First-principles data

the Ga₄In₂As₃Sb₃ (101̄0) surface in P31m, #157 (19.1 Å film) was studied in PBEsol, where its surface energy γ equals 0.49 J/m2.
Within r²SCAN, the Hg₂CdSeTe₂ (100) surface in Cmc2₁, #36 (6.7 Å film) is found to have a surface energy γ of 0.14 J/m2.
the Cd₂MgSe₃ (101̄0) surface in P3̄m1, #164 (6.8 Å film) was studied in HSE06, where its surface energy γ equals 0.62 J/m2.
The (100) surface of In2AlAsSb2 in I-4m2 (4.4 Å film) was studied in PBEsol, where its surface energy γ equals 0.45 J/m2.
Within WC, the ZrMgSb (001) surface in P4/nmm, #129 (14.7 Å film) (remark: doubtful: it includes the strain energy of another functional's geometry) is found to have a surface energy γ of 0.66 J/m2.
the InSiO₃ (112̄0) surface in P3̄1m, #162 (4.8 Å film) was studied in HISS (remark: doubtful: it includes the strain energy of another functional's geometry), where its surface energy γ equals 0.91 J/m2.
the Cu₃Ni₂Mg (0001) surface in R3̄m, #166 (18.8 Å film) was studied in HSE06 (remark: doubtful: it includes the strain energy of another functional's geometry), where its surface energy γ equals 1.11 J/m2.
the Al₁₁Cu (100) surface in C2/m, #12 (21.7 Å film) was studied in N12 (remark: doubtful: it includes the strain energy of another functional's geometry), where its surface energy γ equals 1.11 J/m2.
the CuSr₂ (101) surface in I4/mcm, #140 (10.3 Å film) was studied in r2SCAN+D4+SOC (remark: doubtful: it includes the strain energy of another functional's geometry), where its surface energy γ equals 0.41 J/m2.
the Sn₂Au₃Mg₈ (110) surface in Cmmm, #65 (7.6 Å film) was studied in r2SCAN+D3(BJ) (remark: doubtful: it includes the strain energy of another functional's geometry), where its surface energy γ equals 0.82 J/m2.
Within optB88-vdW, the Sc₃GeN (100) surface in P4/mbm, #127 (12.2 Å film) (remark: doubtful: it includes the strain energy of another functional's geometry) is found to have a surface energy γ of 1.54 J/m2.
the FeLa (112̄0) surface in R3̄m, #166 (3.9 Å film) was studied in HSE06 (remark: doubtful: it includes the strain energy of another functional's geometry), where its surface energy γ equals 0.89 J/m2.
the PdCo (101̄0) surface in P3̄m1, #164 (4.6 Å film) was studied in HSE06 (remark: doubtful: it includes the strain energy of another functional's geometry), where its surface energy γ equals 1.64 J/m2.
The (10-10) surface of Mg6La2Ge3 in P-62m (7.1 Å film) was studied in r2SCAN+SOC (remark: doubtful: it includes the strain energy of another functional's geometry), where its surface energy γ equals 0.98 J/m2.
the MoHfAs (101̄0) surface in P6̄2m, #189 (6.1 Å film) was studied in HSE06 (remark: doubtful: it includes the strain energy of another functional's geometry), where its surface energy γ equals 2.20 J/m2.
Within WC, the In₂Ba₃Ge₂ (100) surface in Immm, #71 (11.2 Å film) (remark: doubtful: it includes the strain energy of another functional's geometry) is found to have a surface energy γ of 0.83 J/m2.
the InRuMg₂ (0001) surface in P6₃/mmc, #194 (12.5 Å film) was studied in r²SCAN, where its surface energy γ equals 1.01 J/m2.
Within PBEsol, the CaSrSi (110) surface in F4̄3m, #216 (5.2 Å film) is found to have a surface energy γ of 0.61 J/m2.
the In₂Au₆Pd (010) surface in C2/m, #12 (6.2 Å film) was studied in PBEsol, where its surface energy γ equals 1.13 J/m2.
Within HSE06, the AuPd₃Cr (001) surface in C2/c, #15 (4.5 Å film) (remark: not the ground state; doubtful: it includes the strain energy of another functional's geometry) is found to have a surface energy γ of 1.17 J/m2.
Within LDA, the PtRuHfSi₂ (100) surface in I4̄m2, #119 (7.9 Å film) (remark: doubtful: it includes the strain energy of another functional's geometry) is found to have a surface energy γ of 2.43 J/m2.
Within SOGGA, the Ni₄Ta₃ (100) surface in I4/mmm, #139 (7.8 Å film) (remark: doubtful: it includes the strain energy of another functional's geometry) is found to have a surface energy γ of 3.29 J/m2.
the CuNiNb₆ (100) surface in I4/mmm, #139 (6.9 Å film) was studied in PBEsol, where its surface energy γ equals 2.35 J/m2.
the Cu₅CoTi₆ (010) surface in Cmm2, #35 (19.4 Å film) was studied in optPBE-vdW (remark: doubtful: it includes the strain energy of another functional's geometry), where its surface energy γ equals 1.74 J/m2.
Within PET-OMat-S (machine-learned potential), the GaZn₂CaSi (100) surface in I4̄m2, #119 (8.0 Å film) is found to have a surface energy γ of 0.65 J/m2.
Within HSE06, the NiTaGe (100) surface in Pnma, #62 (9.3 Å film) (remark: doubtful: it includes the strain energy of another functional's geometry) is found to have a surface energy γ of 2.96 J/m2.
Within HSE06, the ZnHf₂Si (100) surface in P2₁/m, #11 (9.9 Å film) (remark: doubtful: it includes the strain energy of another functional's geometry) is found to have a surface energy γ of 2.07 J/m2.
Within r²SCAN, the AlZn₂AgSe₄ (100) surface in I4̄2m, #121 (8.6 Å film) is found to have a surface energy γ of 0.66 J/m2.
the CoMn₂V₃ (110) surface in P4/mmm, #123 (4.0 Å film) was studied in SevenNet-0 (machine-learned potential), where its surface energy γ equals 2.46 J/m2.
Within PBEsol, the (110) surface of Cs2Ni3Te4 in Fmmm (11.4 Å film) is found to have a surface energy γ of 0.57 J/m2.
the trigonal ZrLi₂F₆ (101̄1) surface (9.5 Å film) was studied in HSE06, where its surface energy γ equals 0.34 J/m2.
Within r²SCAN, the FrAt (110) surface in Pm3̄m, #221 (13.2 Å film) is found to have a surface energy γ of 0.13 J/m2.